Simulation summary

According to binary-encounter-Bethe (BEB) theory on Hartree-Fock orbitals with an ωB97M-V threshold, gaseous Cr(CO)4 (name: tetracarbonylchromium) (remark: not checked against measurements; Hartree-Fock's electronic state may differ from DFT's) has a total electron ionization cross section at 50 eV of 11.9 Å², a total electron ionization cross section at 70 eV of 13.5 Å², a total electron ionization cross section at 100 eV of 14.0 Å², a total electron ionization cross section at 200 eV of 12.3 Å², a total electron ionization cross section at 500 eV of 7.84 Å² and a total electron ionization cross section at 1000 eV of 4.93 Å².

According to binary-encounter-Bethe (BEB) theory on Hartree-Fock orbitals with an ωB97M-V threshold, gaseous HfH2Cl (name: chlorodihydridohafnium) (remark: not checked against measurements; Hartree-Fock's electronic state may differ from DFT's) has a total electron ionization cross section at 50 eV of 8.60 Å², a total electron ionization cross section at 70 eV of 8.74 Å², a total electron ionization cross section at 100 eV of 8.24 Å², a total electron ionization cross section at 200 eV of 6.28 Å², a total electron ionization cross section at 500 eV of 3.58 Å² and a total electron ionization cross section at 1000 eV of 2.15 Å².

According to binary-encounter-Bethe (BEB) theory on Hartree-Fock orbitals with an ωB97M-V threshold, gaseous Sn(tBu)(NMe2)3 (name: (tert-butyl)tris(dimethylamido)tin) (remark: not checked against measurements) has a total electron ionization cross section at 50 eV of 35.7 Å², a total electron ionization cross section at 70 eV of 37.9 Å², a total electron ionization cross section at 100 eV of 36.9 Å², a total electron ionization cross section at 200 eV of 29.2 Å², a total electron ionization cross section at 500 eV of 17.0 Å² and a total electron ionization cross section at 1000 eV of 10.3 Å².

According to binary-encounter-Bethe (BEB) theory on Hartree-Fock orbitals with an ωB97M-V threshold, gaseous LaCp3 (name: tris(cyclopentadienyl)lanthanum) (remark: not checked against measurements; its ionization threshold is unsure; Hartree-Fock's electronic state may differ from DFT's) has a total electron ionization cross section at 50 eV of 35.8 Å², a total electron ionization cross section at 70 eV of 37.7 Å², a total electron ionization cross section at 100 eV of 36.4 Å², a total electron ionization cross section at 200 eV of 28.6 Å², a total electron ionization cross section at 500 eV of 16.7 Å² and a total electron ionization cross section at 1000 eV of 10.1 Å².

According to binary-encounter-Bethe (BEB) theory on Hartree-Fock orbitals with an ωB97M-V threshold, gaseous Sb(NH2)2 (name: diamidoantimony) (remark: not checked against measurements) has a total electron ionization cross section at 50 eV of 9.56 Å², a total electron ionization cross section at 70 eV of 9.82 Å², a total electron ionization cross section at 100 eV of 9.33 Å², a total electron ionization cross section at 200 eV of 7.19 Å², a total electron ionization cross section at 500 eV of 4.12 Å² and a total electron ionization cross section at 1000 eV of 2.48 Å².

At the binary-encounter-Bethe (BEB) theory on Hartree-Fock orbitals with an ωB97M-V threshold level, gaseous BMe(OiPr) (name: isopropoxo(methyl)boron) (remark: not checked against measurements) shows a total electron ionization cross section at 50 eV of 13.0 Å², a total electron ionization cross section at 70 eV of 14.0 Å², a total electron ionization cross section at 100 eV of 13.7 Å², a total electron ionization cross section at 200 eV of 11.0 Å², a total electron ionization cross section at 500 eV of 6.50 Å² and a total electron ionization cross section at 1000 eV of 3.95 Å².

At the binary-encounter-Bethe (BEB) theory on Hartree-Fock orbitals with an ωB97M-V threshold level, gaseous InMe2(NHtBu) (name: (tert-butylamido)dimethylindium) (remark: not checked against measurements) shows a total electron ionization cross section at 50 eV of 21.8 Å², a total electron ionization cross section at 70 eV of 23.2 Å², a total electron ionization cross section at 100 eV of 22.7 Å², a total electron ionization cross section at 200 eV of 18.2 Å², a total electron ionization cross section at 500 eV of 10.8 Å² and a total electron ionization cross section at 1000 eV of 6.59 Å².

At the binary-encounter-Bethe (BEB) theory on Hartree-Fock orbitals with an ωB97M-V threshold level, gaseous AlH2(NH3) (name: amminedihydridoaluminium) (remark: not checked against measurements) shows a total electron ionization cross section at 50 eV of 7.94 Å², a total electron ionization cross section at 70 eV of 7.79 Å², a total electron ionization cross section at 100 eV of 7.15 Å², a total electron ionization cross section at 200 eV of 5.26 Å², a total electron ionization cross section at 500 eV of 2.93 Å² and a total electron ionization cross section at 1000 eV of 1.74 Å².

According to binary-encounter-Bethe (BEB) theory on Hartree-Fock orbitals with an ωB97M-V threshold, gaseous Y(iPr-fmd)2 (name: bis(N,N'-diisopropylformamidinato)yttrium) (remark: not checked against measurements; Hartree-Fock's electronic state may differ from DFT's) has a total electron ionization cross section at 50 eV of 44.9 Å², a total electron ionization cross section at 70 eV of 47.6 Å², a total electron ionization cross section at 100 eV of 46.4 Å², a total electron ionization cross section at 200 eV of 36.9 Å², a total electron ionization cross section at 500 eV of 21.6 Å² and a total electron ionization cross section at 1000 eV of 13.1 Å².

At the binary-encounter-Bethe (BEB) theory on Hartree-Fock orbitals with an ωB97M-V threshold level, gaseous SiI3 (name: triiodosilyl radical) (remark: not checked against measurements) shows a total electron ionization cross section at 50 eV of 18.5 Å², a total electron ionization cross section at 70 eV of 18.1 Å², a total electron ionization cross section at 100 eV of 16.4 Å², a total electron ionization cross section at 200 eV of 11.8 Å², a total electron ionization cross section at 500 eV of 6.42 Å² and a total electron ionization cross section at 1000 eV of 3.77 Å².

According to binary-encounter-Bethe (BEB) theory on Hartree-Fock orbitals with an ωB97M-V threshold, gaseous ZrCl2(OtBu) (name: (tert-butoxo)dichlorozirconium) (remark: not checked against measurements; Hartree-Fock's electronic state may differ from DFT's) has a total electron ionization cross section at 50 eV of 20.2 Å², a total electron ionization cross section at 70 eV of 21.5 Å², a total electron ionization cross section at 100 eV of 21.1 Å², a total electron ionization cross section at 200 eV of 16.8 Å², a total electron ionization cross section at 500 eV of 9.90 Å² and a total electron ionization cross section at 1000 eV of 6.01 Å².

At the binary-encounter-Bethe (BEB) theory on Hartree-Fock orbitals with an ωB97M-V threshold level, gaseous In(NMe2)3 (name: tris(dimethylamido)indium) (remark: not checked against measurements) shows a total electron ionization cross section at 50 eV of 26.0 Å², a total electron ionization cross section at 70 eV of 27.8 Å², a total electron ionization cross section at 100 eV of 27.2 Å², a total electron ionization cross section at 200 eV of 21.9 Å², a total electron ionization cross section at 500 eV of 13.1 Å² and a total electron ionization cross section at 1000 eV of 7.97 Å².

At the binary-encounter-Bethe (BEB) theory on Hartree-Fock orbitals with an ωB97M-V threshold level, gaseous Nb(NH2) (name: amidoniobium) (remark: not checked against measurements; Hartree-Fock's electronic state may differ from DFT's) shows a total electron ionization cross section at 50 eV of 9.04 Å², a total electron ionization cross section at 70 eV of 9.08 Å², a total electron ionization cross section at 100 eV of 8.55 Å², a total electron ionization cross section at 200 eV of 6.58 Å², a total electron ionization cross section at 500 eV of 3.80 Å² and a total electron ionization cross section at 1000 eV of 2.29 Å².

At the binary-encounter-Bethe (BEB) theory on Hartree-Fock orbitals with an ωB97M-V threshold level, gaseous Ta(OH) (name: hydroxotantalum) (remark: not checked against measurements; Hartree-Fock's electronic state may differ from DFT's) shows a total electron ionization cross section at 50 eV of 7.70 Å², a total electron ionization cross section at 70 eV of 7.71 Å², a total electron ionization cross section at 100 eV of 7.26 Å², a total electron ionization cross section at 200 eV of 5.63 Å², a total electron ionization cross section at 500 eV of 3.29 Å² and a total electron ionization cross section at 1000 eV of 2.00 Å².

At the binary-encounter-Bethe (BEB) theory on Hartree-Fock orbitals with an ωB97M-V threshold level, gaseous IrCp(PF3) (name: (cyclopentadienyl)(trifluorophosphine)iridium) (remark: not checked against measurements; Hartree-Fock's electronic state may differ from DFT's; a ground state's spin is unsure) shows a total electron ionization cross section at 50 eV of 18.9 Å², a total electron ionization cross section at 70 eV of 20.6 Å², a total electron ionization cross section at 100 eV of 20.6 Å², a total electron ionization cross section at 200 eV of 17.1 Å², a total electron ionization cross section at 500 eV of 10.5 Å² and a total electron ionization cross section at 1000 eV of 6.48 Å².

At the binary-encounter-Bethe (BEB) theory on Hartree-Fock orbitals with an ωB97M-V threshold level, gaseous Mo(CO)(PF3) (name: carbonyl(trifluorophosphine)molybdenum) (remark: not checked against measurements; Hartree-Fock's electronic state may differ from DFT's; a ground state's spin is unsure) shows a total electron ionization cross section at 50 eV of 12.2 Å², a total electron ionization cross section at 70 eV of 13.5 Å², a total electron ionization cross section at 100 eV of 13.7 Å², a total electron ionization cross section at 200 eV of 11.6 Å², a total electron ionization cross section at 500 eV of 7.28 Å² and a total electron ionization cross section at 1000 eV of 4.54 Å².

At the binary-encounter-Bethe (BEB) theory on Hartree-Fock orbitals with an ωB97M-V threshold level, gaseous La(SH) (name: (sulfanyl)lanthanum) (remark: not checked against measurements; its ionization threshold is unsure; Hartree-Fock's electronic state may differ from DFT's; spin-contaminated) shows a total electron ionization cross section at 50 eV of 12.6 Å², a total electron ionization cross section at 70 eV of 12.0 Å², a total electron ionization cross section at 100 eV of 10.8 Å², a total electron ionization cross section at 200 eV of 7.70 Å², a total electron ionization cross section at 500 eV of 4.20 Å² and a total electron ionization cross section at 1000 eV of 2.47 Å².

At the binary-encounter-Bethe (BEB) theory on Hartree-Fock orbitals with an ωB97M-V threshold level, gaseous BCl(NMe2) (name: chloro(dimethylamido)boron) (remark: not checked against measurements) shows a total electron ionization cross section at 50 eV of 11.6 Å², a total electron ionization cross section at 70 eV of 12.3 Å², a total electron ionization cross section at 100 eV of 12.0 Å², a total electron ionization cross section at 200 eV of 9.46 Å², a total electron ionization cross section at 500 eV of 5.52 Å² and a total electron ionization cross section at 1000 eV of 3.34 Å².

At the binary-encounter-Bethe (BEB) theory on Hartree-Fock orbitals with an ωB97M-V threshold level, gaseous CuCp(N2) (name: (cyclopentadienyl)(dinitrogen)copper) (remark: not checked against measurements; Hartree-Fock's electronic state may differ from DFT's) shows a total electron ionization cross section at 50 eV of 14.0 Å², a total electron ionization cross section at 70 eV of 15.4 Å², a total electron ionization cross section at 100 eV of 15.6 Å², a total electron ionization cross section at 200 eV of 13.4 Å², a total electron ionization cross section at 500 eV of 8.54 Å² and a total electron ionization cross section at 1000 eV of 5.39 Å².

According to binary-encounter-Bethe (BEB) theory on Hartree-Fock orbitals with an ωB97M-V threshold, gaseous Ta(SH)2 (name: bis(sulfanyl)tantalum) (remark: not checked against measurements; Hartree-Fock's electronic state may differ from DFT's; a ground state's spin is unsure) has a total electron ionization cross section at 50 eV of 13.1 Å², a total electron ionization cross section at 70 eV of 13.1 Å², a total electron ionization cross section at 100 eV of 12.3 Å², a total electron ionization cross section at 200 eV of 9.22 Å², a total electron ionization cross section at 500 eV of 5.20 Å² and a total electron ionization cross section at 1000 eV of 3.10 Å².

At the binary-encounter-Bethe (BEB) theory on Hartree-Fock orbitals with an ωB97M-V threshold level, gaseous P(NMe2)2 (name: bis(dimethylamido)phosphorus) (remark: not checked against measurements) shows a total electron ionization cross section at 50 eV of 18.0 Å², a total electron ionization cross section at 70 eV of 19.0 Å², a total electron ionization cross section at 100 eV of 18.4 Å², a total electron ionization cross section at 200 eV of 14.5 Å², a total electron ionization cross section at 500 eV of 8.46 Å² and a total electron ionization cross section at 1000 eV of 5.11 Å².

At the binary-encounter-Bethe (BEB) theory on Hartree-Fock orbitals with an ωB97M-V threshold level, gaseous CuCp(C2H4) (name: (cyclopentadienyl)(ethylene)copper) (remark: not checked against measurements; Hartree-Fock's electronic state may differ from DFT's) shows a total electron ionization cross section at 50 eV of 16.0 Å², a total electron ionization cross section at 70 eV of 17.5 Å², a total electron ionization cross section at 100 eV of 17.6 Å², a total electron ionization cross section at 200 eV of 15.0 Å², a total electron ionization cross section at 500 eV of 9.45 Å² and a total electron ionization cross section at 1000 eV of 5.93 Å².

According to binary-encounter-Bethe (BEB) theory on Hartree-Fock orbitals with an ωB97M-V threshold, gaseous Hf(NMe2)(OH)2 (name: (dimethylamido)dihydroxohafnium) (remark: not checked against measurements; Hartree-Fock's electronic state may differ from DFT's) has a total electron ionization cross section at 50 eV of 14.9 Å², a total electron ionization cross section at 70 eV of 15.9 Å², a total electron ionization cross section at 100 eV of 15.7 Å², a total electron ionization cross section at 200 eV of 12.7 Å², a total electron ionization cross section at 500 eV of 7.60 Å² and a total electron ionization cross section at 1000 eV of 4.65 Å².

According to binary-encounter-Bethe (BEB) theory on Hartree-Fock orbitals with an ωB97M-V threshold, gaseous Y(OH)2 (name: dihydroxoyttrium) (remark: not checked against measurements; Hartree-Fock's electronic state may differ from DFT's) has a total electron ionization cross section at 50 eV of 8.22 Å², a total electron ionization cross section at 70 eV of 8.52 Å², a total electron ionization cross section at 100 eV of 8.28 Å², a total electron ionization cross section at 200 eV of 6.68 Å², a total electron ionization cross section at 500 eV of 4.02 Å² and a total electron ionization cross section at 1000 eV of 2.46 Å².

At the binary-encounter-Bethe (BEB) theory on Hartree-Fock orbitals with an ωB97M-V threshold level, gaseous InCl2(NMe3) (name: dichloro(trimethylamine)indium) (remark: not checked against measurements) shows a total electron ionization cross section at 50 eV of 18.8 Å², a total electron ionization cross section at 70 eV of 20.0 Å², a total electron ionization cross section at 100 eV of 19.5 Å², a total electron ionization cross section at 200 eV of 15.6 Å², a total electron ionization cross section at 500 eV of 9.27 Å² and a total electron ionization cross section at 1000 eV of 5.66 Å².

According to binary-encounter-Bethe (BEB) theory on Hartree-Fock orbitals with an ωB97M-V threshold, gaseous FeCp2 (name: bis(cyclopentadienyl)iron) (remark: not checked against measurements; its ionization threshold is unsure; Hartree-Fock's electronic state may differ from DFT's; may be too high, from the shift of the highest orbital) has a total electron ionization cross section at 50 eV of 28.3 Å², a total electron ionization cross section at 70 eV of 29.2 Å², a total electron ionization cross section at 100 eV of 28.1 Å², a total electron ionization cross section at 200 eV of 22.2 Å², a total electron ionization cross section at 500 eV of 13.1 Å² and a total electron ionization cross section at 1000 eV of 8.00 Å².

At the binary-encounter-Bethe (BEB) theory on Hartree-Fock orbitals with an ωB97M-V threshold level, gaseous Hf(NH2)2 (name: diamidohafnium) (remark: not checked against measurements; Hartree-Fock's electronic state may differ from DFT's; the spin-orbit correction may lower a closed shell slightly too much) shows a total electron ionization cross section at 50 eV of 10.6 Å², a total electron ionization cross section at 70 eV of 10.7 Å², a total electron ionization cross section at 100 eV of 10.1 Å², a total electron ionization cross section at 200 eV of 7.85 Å², a total electron ionization cross section at 500 eV of 4.56 Å² and a total electron ionization cross section at 1000 eV of 2.75 Å².

According to binary-encounter-Bethe (BEB) theory on Hartree-Fock orbitals with an ωB97M-V threshold, gaseous Sb(NMe2)3 (name: tris(dimethylamido)antimony) (remark: not checked against measurements) has a total electron ionization cross section at 50 eV of 26.0 Å², a total electron ionization cross section at 70 eV of 27.5 Å², a total electron ionization cross section at 100 eV of 26.7 Å², a total electron ionization cross section at 200 eV of 21.1 Å², a total electron ionization cross section at 500 eV of 12.3 Å² and a total electron ionization cross section at 1000 eV of 7.44 Å².

According to binary-encounter-Bethe (BEB) theory on Hartree-Fock orbitals with an ωB97M-V threshold, gaseous Sc(MeCp) (name: (methylcyclopentadienyl)scandium) (remark: not checked against measurements; Hartree-Fock's electronic state may differ from DFT's) has a total electron ionization cross section at 50 eV of 17.8 Å², a total electron ionization cross section at 70 eV of 18.2 Å², a total electron ionization cross section at 100 eV of 17.3 Å², a total electron ionization cross section at 200 eV of 13.5 Å², a total electron ionization cross section at 500 eV of 7.81 Å² and a total electron ionization cross section at 1000 eV of 4.72 Å².

At the binary-encounter-Bethe (BEB) theory on Hartree-Fock orbitals with an ωB97M-V threshold level, gaseous BH(NMe3) (name: hydrido(trimethylamine)boron) (remark: not checked against measurements; a ground state's spin is unsure) shows a total electron ionization cross section at 50 eV of 13.2 Å², a total electron ionization cross section at 70 eV of 13.7 Å², a total electron ionization cross section at 100 eV of 13.1 Å², a total electron ionization cross section at 200 eV of 10.2 Å², a total electron ionization cross section at 500 eV of 5.89 Å² and a total electron ionization cross section at 1000 eV of 3.55 Å².

At the binary-encounter-Bethe (BEB) theory on Hartree-Fock orbitals with an ωB97M-V threshold level, gaseous BH(NH3) (name: amminehydridoboron) (remark: not checked against measurements; a ground state's spin is unsure) shows a total electron ionization cross section at 50 eV of 6.72 Å², a total electron ionization cross section at 70 eV of 6.70 Å², a total electron ionization cross section at 100 eV of 6.24 Å², a total electron ionization cross section at 200 eV of 4.69 Å², a total electron ionization cross section at 500 eV of 2.66 Å² and a total electron ionization cross section at 1000 eV of 1.59 Å².

At the binary-encounter-Bethe (BEB) theory on Hartree-Fock orbitals with an ωB97M-V threshold level, gaseous Ru(CO) (name: carbonylruthenium) (remark: not checked against measurements; Hartree-Fock's electronic state may differ from DFT's) shows a total electron ionization cross section at 50 eV of 8.87 Å², a total electron ionization cross section at 70 eV of 9.35 Å², a total electron ionization cross section at 100 eV of 9.23 Å², a total electron ionization cross section at 200 eV of 7.59 Å², a total electron ionization cross section at 500 eV of 4.62 Å² and a total electron ionization cross section at 1000 eV of 2.84 Å².